{"compound": "transgranular (lattice) diffusion of Ge in fcc Cu", "method": "GGA-PBEsol", "remark": "the same calculation in r2SCAN missed its lab check", "activation energy including any defect formation [eV]": 1.88}